When Bi$_{2}$Pb$_{2}$Pt (P4bm, #100) is calculated with r²SCAN+rVV10, the volumetric mass density is 12.42 g/cm^3, the cohesive energy is 3.62 eV per atom and the electronic density of states at the Fermi level N(E$_{F}$) is 0.50 per eV per atom.
When Ni$_{2}$La$_{2}$Br (P$\bar{6}$m2, #187) is calculated with r²SCAN, the average volume per atom is 24.5 Å³ per atom.
We ran r²SCAN on Ba2Au3Zn (P6/mmm) and found that its modulus of rigidity is 15 GPa and its elastic modulus (E) is 41 GPa.
When rhombohedral Sn$_{2}$K$_{2}$O$_{3}$ is calculated with the study of doping limits (r²SCAN, against HSE06's band edges), the p-type pinning level E$_{pin}$ − E$_{VBM}$ is -0.70 eV.
When ThScN$_{2}$ (R$\bar{3}$m, #166) is calculated with r²SCAN, the theoretical energy band gap is 0.00 eV.
When GeMo$_{31}$O$_{47}$N (P1, #1) is calculated with r²SCAN+U, the maximum magnetic moment on an individual atom is 1.71 μB and the magnetic polarization J is 0.04 T.
When RuPdO$_{4}$(100) surface (Cmmm, #65) is calculated with r²SCAN, the work function Φ is 6.46 eV.
We ran r²SCAN on CuMgAs (P4/nmm, #129) and found that its modulus of rigidity is 39 GPa and its elastic modulus (E) is 101 GPa.
When In$_{2}$HgNi$_{3}$ (P6/mmm, #191) is calculated with r²SCAN, the net magnetization is 0.00 μB per atom.
We ran r²SCAN on ordered In$_{1.5}$Ga$_{0.5}$O$_{3}$ (Ia$\bar{3}$, #206) and found that its volumetric mass density is 6.91 g/cm^3, its energy relative to the most stable decomposition products is 39 meV per atom and its cohesive energy is 4.58 eV per atom.
When B$_{4}$As$_{2}$O$_{9}$ (P3, #143) is calculated with r²SCAN, the average volume per atom is 14.0 Å³ per atom.
When Bi$_{2}$Co$_{3}$Mn$_{3}$ (P$\bar{6}$m2, #187) is calculated with r²SCAN, the formation energy is 0.18 eV per atom.
When WPbO$_{4}$ (P2$_{1}$3, #198) is calculated with HSE, the theoretical E$_{g}$^dir is 5.80 eV. When WPbO4 (scheelite, I41/a) is measured, the band gap is 3.9 eV.
We ran r²SCAN on ZnUO4 (Cmmm) and found that its formation energy is -2.71 eV per atom.
When AlZnMgCuSe$_{4}$ (I$\bar{4}$, #82) is calculated with r²SCAN, the bulk modulus B$_{0}$ is 63 GPa.
We ran r²SCAN on a neutral vacancy on the silicon sublattice in Lu$_{2}$Si$_{2}$O$_{7}$ (C2/m, #12) and found that its total magnetic moment difference (cell with one vacancy minus perfect cell) is 0.00 μB.